First-principles data

1. tetragonal Sr2Cu4GaSi3 in P-4m2, No. 115: DFT-r2SCAN Cu 3d electron count per atom (filled states) 9.7, centre of gravity of the occupied Cu 3d states with respect to the Fermi energy -3.48 eV, Ga 4s electron count per atom (filled states) 1.4, centre of gravity of the occupied Ga 4s states with respect to the Fermi energy -6.27 eV, Ga 4p electron count per atom (filled states) 2.5, centre of gravity of the occupied Ga 4p states with respect to the Fermi energy -3.00 eV
2. orthorhombic Ag8GeS6 in Pmn2_1, No. 31: DFT-r2SCAN Ag 4d electron count per atom (filled states) 9.8, centroid of the occupied Ag 4d PDOS (E_VBM = 0) -3.53 eV, Ge 4s electron count per atom (filled states) 1.2, centroid of the occupied Ge 4s PDOS (E_VBM = 0) -10.63 eV, Ge 4p electron count per atom (filled states) 2.2, S 3p electron count per atom (filled states) 4.8
3. orthorhombic LuRhIn in Pnma, No. 62: DFT-r2SCAN In 5s electron count per atom (filled states) 1.1, centre of gravity of the occupied In 5s states with respect to the Fermi energy -6.29 eV, In 5p electron count per atom (filled states) 2.2, centre of gravity of the occupied In 5p states with respect to the Fermi energy -3.02 eV
4. tetragonal VAgSb in P4/nmm, No. 129: DFT-r2SCAN V 3d electron count per atom (filled states) 4.0, centre of gravity of the occupied V 3d states with respect to the Fermi energy -1.61 eV, Ag 4d electron count per atom (filled states) 9.9, centre of gravity of the occupied Ag 4d states with respect to the Fermi energy -4.34 eV, Sb 5s electron count per atom (filled states) 1.7, centre of gravity of the occupied Sb 5s states with respect to the Fermi energy -9.61 eV